Computed values

When Yb4H4BrCl3 in I4mm is calculated with DFT-PBEsol (remark: doubtful: it relaxed to a cell whose proportions differ from the given one's by over 8%), the CBM effective mass is 0.62 m_0.